First-principles data

Na2CuTiS4 in P-6m2, Cl substituting for S (next to 3 Ti), 6.25% Cl; PBE+U; electronic density of states near the Fermi level (within about 0.4 eV) 0.496 states/eV per atom
rhombohedral Na6TlBi in R-3m, neutral Tl vacancy (V_Tl), cell size N_atoms = 32; DFT (LDA); electronic density of states near the Fermi level (within about 0.4 eV) 0.349 states/eV per atom
In3Sn in Fm-3m; DFT (r2SCAN) (remark: doubtful); electronic density of states near the Fermi level (within about 0.4 eV) 0.423 states/eV per atom
trigonal Sn2GeSi in P3m1, neutral Sn vacancy (V_Sn) (site 3 of 4), cell size N_atoms = 32; WC; electronic density of states near the Fermi level (within about 0.4 eV) 0.242 states/eV per atom
tetragonal Sr2RuHfO6 in I4/m, F substituting for O (F_O) (4-fold site), dopant: F, 16.7%; DFT (r2SCAN) (remark: doubtful: the average over energy may be far from the value at the Fermi level itself, and can even change the other way); electronic density of states near the Fermi level (within about 0.4 eV) 0.127 states/eV per atom; spin polarisation near the Fermi level -86.28 %
rhombohedral Bi in R-3m; DFT (PBE) (remark: doubtful); electronic density of states near the Fermi level (within about 0.4 eV) 0.204 states/eV per atom
trigonal LiTi3S6 in P-3m1, Pb substituting for Ti (Pb_Ti) (site 2 of 2), 1/9 substitution; DFT (PBE); electronic density of states near the Fermi level (within about 0.4 eV) 0.432 states/eV per atom
SnSi7 in P3m1; DFT (r2SCAN); electronic density of states near the Fermi level (within about 0.4 eV) 0.066 states/eV per atom
K2PtCl6-type Rb2WCl6; DFT (PBE) (remark: doubtful); electronic density of states near the Fermi level (within about 0.4 eV) 0.774 states/eV per atom
hexagonal TaWS2Se2 in P-6m2, neutral W vacancy (V_W), cell size N_atoms = 24; DFT (LDA); electronic density of states near the Fermi level (within about 0.4 eV) 0.718 states/eV per atom
hexagonal Zr5AgSb3 in P6_3/mcm, Hf substituting for Zr (Hf_Zr) (14-fold site), dopant: Hf, 10%; DFT (PBE); electronic density of states near the Fermi level (within about 0.4 eV) 0.655 states/eV per atom
CsCl-type LaZn in Pm-3m; DFT (LDA); electronic density of states near the Fermi level (within about 0.4 eV) 0.987 states/eV per atom
tetragonal Pb4C3Ge in P-4m2, neutral antisite C on the Pb sublattice (C_Pb) (next to 2 C), cell size N_atoms = 32; DFT (PBE); electronic density of states near the Fermi level (within about 0.4 eV) 0.185 states/eV per atom
tetragonal NaAgSc2Te2Se2 in P4/mmm; DFT (PBE); electronic density of states near the Fermi level (within about 0.4 eV) 0.309 states/eV per atom
orthorhombic NbW3Se8 in Pmm2, neutral Se vacancy (V_Se) (site 2 of 4), cell size N_atoms = 24; DFT (LDA); electronic density of states near the Fermi level (within about 0.4 eV) 0.211 states/eV per atom
CuZr2 in C2/m; DFT (PBEsol); electronic density of states near the Fermi level (within about 0.4 eV) 1.008 states/eV per atom